Crystal, Space group, System, Functional, Remark, Result
perovskite-type rubidium niobate, "Amm2, #38", [001] axis strained uniaxially by +1.2%, rev-vdW-DF2, -, E_strain 0.661 meV per atom; applied uniaxial stress (σ > 0 for tension) 1.237 GPa
tetragonal ordered In₀.₇₅Ga₀.₂₅Te, "I422, #97", +2.25% equibiaxial strain in (001), PET-MAD-S 1.6 (machine-learned potential), -, E_strain 3.966 meV per atom; half-trace of the in-plane stress tensor (compression negative) 0.854 GPa
zincblende zinc oxide, -, "-1.5% (111) biaxial strain, out-of-plane dimension fixed", Tersoff (force field), -, E_strain 5.607 meV per atom; half-trace of the in-plane stress tensor (compression negative) -5.236 GPa
rhombohedral GaAu₄La₂Sb, "R3̄m, #166", +1.2% equibiaxial strain in (101̄0), GGA-PBEsol, -, E_strain 0.897 meV per atom; half-trace of the in-plane stress tensor (compression negative) 0.588 GPa
tetragonal PdCoFe₂, "P4/mmm, #123", +3% shear deformation between [100] and [001], EAM (force field), -, E_strain 2.918 meV per atom; shear stress τ 2.498 GPa
Ga3AlSb3As, Amm2, +2.4% biaxial strain in the (001) plane, GGA-PBE, -, E_strain 7.427 meV per atom; half-trace of the in-plane stress tensor (compression negative) 1.785 GPa
tetragonal ordered Sn₀.₅Ge₀.₅, "I4̄m2, #119", [110] axis strained uniaxially by +3.6%, GGA-PBE, doubtful, E_strain 8.921 meV per atom
PtS2, P-3m1, -1% biaxial strain in the (0001) plane, r²SCAN+rVV10, doubtful: it relaxed to a cell whose proportions differ from the given one's by over 8%, E_strain 2.496 meV per atom; half-trace of the in-plane stress tensor (compression negative) -2.160 GPa
hexagonal LaH₂F, "P6/mmm, #191", [112̄0] axis strained uniaxially by +2%, GGA-PBE, -, E_strain 2.010 meV per atom; applied uniaxial stress (σ > 0 for tension) 1.841 GPa
SnSi7, P3m1, +1.2% uniaxial strain along [0001], GFN1-xTB (tight binding), -, E_strain 1.594 meV per atom; applied uniaxial stress (σ > 0 for tension) 1.626 GPa
trigonal Al₂Ga₃InN₆, "P3m1, #156", -1.5% equibiaxial strain in (0001), PET-OMAD-S+D3(BJ) (machine-learned potential), -, E_strain 6.474 meV per atom; half-trace of the in-plane stress tensor (compression negative) -6.143 GPa
trigonal ordered WS₀.₇₅Se₁.₂₅, "P3m1, #156", -2% equibiaxial strain in (0001), PET-MAD-S 1.6+D3(BJ) (machine-learned potential), -, E_strain 13.25 meV per atom; half-trace of the in-plane stress tensor (compression negative) -5.418 GPa
monoclinic ordered Sc₀.₈₇₅In₀.₁₂₅N, "C2/m, #12", -0.5% equibiaxial strain in (010), PET-MAD-S 1.6 (machine-learned potential), -, E_strain 0.785 meV per atom; half-trace of the in-plane stress tensor (compression negative) -2.236 GPa
LiInO2, P4/nmm, +1.5% biaxial strain in the (001) plane, SevenNet-0+D3(BJ) (machine-learned potential), -, E_strain 2.394 meV per atom; half-trace of the in-plane stress tensor (compression negative) 2.122 GPa
ordered MoS₁.₅Te₀.₂₅Se₀.₂₅, -, "two-dimensional (2D) nanosheet, +3% equibiaxial in-plane strain", GGA-PBEsol, -, "E_strain 23.71 meV per atom; average in-plane stress σ_2D (+ tensile, − compressive) 4.232 N/m"
tetragonal Y₂O₃ (yttria), "P4̄2₁c, #114", +1.6% equibiaxial strain in (110), CHGNet 0.3.0 (machine-learned potential), -, E_strain 3.514 meV per atom; half-trace of the in-plane stress tensor (compression negative) 1.843 GPa
tetragonal perovskite BTO, -, [001] axis strained uniaxially by -3%, rigid-ion Morse (force field), doubtful, E_strain 5.203 meV per atom; applied uniaxial stress (σ > 0 for tension) -4.456 GPa
8H-silicon carbide, -, +0.75% equibiaxial strain in (0001), CHGNet 0.3.0 (machine-learned potential), -, E_strain 1.147 meV per atom; half-trace of the in-plane stress tensor (compression negative) 2.367 GPa
hexagonal YScO₃ (yttrium scandate), "P6₃/mmc, #194", +3% equibiaxial strain in (0001), LDA, -, E_strain 20.64 meV per atom; half-trace of the in-plane stress tensor (compression negative) 8.103 GPa
rutile TiO2, P42/mnm, +1% uniaxial strain along [001], MACE-MPA-0 (machine-learned potential), -, E_strain 1.122 meV per atom; applied uniaxial stress (σ > 0 for tension) 3.363 GPa
tetragonal Rb₂FBr, "P4/mbm, #127", [100] axis strained uniaxially by -0.5%, GGA-PBE, -, E_strain 0.067 meV per atom; applied uniaxial stress (σ > 0 for tension) -0.121 GPa
orthorhombic LaAlO₃ (LAO), "Imma, #74", "-3% (001) biaxial strain, out-of-plane dimension fixed", GGA-PBEsol, -, E_strain 32.56 meV per atom; half-trace of the in-plane stress tensor (compression negative) -17.20 GPa
NbWReS6, -, "sheet, -0.5% uniaxial strain in its plane, at right angles to a shortest lattice vector", PET-MAD-S 1.6+D3(BJ) (machine-learned potential), -, E_strain 0.189 meV per atom; uniaxial stress (tension positive) -0.470 N/m
Cd3In2SnO8, Cm, +1.6% biaxial strain in the (010) plane, SevenNet-l3i5+D3(BJ) (machine-learned potential), -, E_strain 2.885 meV per atom; half-trace of the in-plane stress tensor (compression negative) 1.951 GPa
orthorhombic GeSi₂O₆, "C222, #21", "+3.6% (100) biaxial strain, out-of-plane dimension fixed", r²SCAN, -, E_strain 31.60 meV per atom; half-trace of the in-plane stress tensor (compression negative) 9.244 GPa
rhombohedral GaScO₃, "R3c, #161", -2% equibiaxial strain in (0001), PET-MAD-S 1.6+D3(BJ) (machine-learned potential), -, E_strain 11.08 meV per atom; half-trace of the in-plane stress tensor (compression negative) -8.588 GPa
monoclinic NiPt₇Ge₃Si₅, "Pm, #6", -1.2% equibiaxial strain in (001), MACE-MPA-0 (machine-learned potential), -, E_strain 3.180 meV per atom; half-trace of the in-plane stress tensor (compression negative) -2.789 GPa
delafossite copper indium oxide, -, -3% equibiaxial strain in (0001), PET-OMat-S (machine-learned potential), -, E_strain 14.55 meV per atom; half-trace of the in-plane stress tensor (compression negative) -5.612 GPa
monoclinic SiO₂ (silica), "C2, #5", +2.4% shear deformation between [100] and [010], BKS (force field), -, E_strain 0.457 meV per atom; shear stress τ 0.343 GPa
tetragonal ordered InP₀.₅As₀.₅, "P4̄m2, #115", -0.8% equibiaxial strain in (110), GFN1-xTB (tight binding), -, E_strain 0.644 meV per atom; half-trace of the in-plane stress tensor (compression negative) -0.480 GPa
orthorhombic TiZr₂Pb₃O₉, "Amm2, #38", -1% equibiaxial strain in (001), SevenNet-l3i5+D3(BJ) (machine-learned potential), -, E_strain 2.226 meV per atom; half-trace of the in-plane stress tensor (compression negative) -2.544 GPa
rhombohedral ordered Sc₀.₅In₀.₅N, "R3̄m, #166", [0001] axis strained uniaxially by -1.5%, HSE03, doubtful: it includes the strain energy of another functional's geometry, E_strain 4.722 meV per atom